Computed values

Q: What does harmonic transition-state theory on rev-vdW-DF2 give for SiH2N(C(CH3)(NCH3))(CH3)* → SiHN(C(CH3)(NCH3))(CH3)* + H* over NiSi(010), Ni/Si termination, axes b < a < c (remark: this method missed its lab check on barriers; the surface itself rearranges; the saddle is mainly another motion than the bond's breaking)?
A: The log10 of the forward rate constant in s⁻¹ (200 °C) is 12.3, the log10 of the forward rate constant in s⁻¹ (300 °C) is 12.5, the log10 of the forward rate constant in s⁻¹ (400 °C) is 12.6 and the log10 of the backward rate constant in s⁻¹ (300 °C, per site at unit coverages) is 9.8.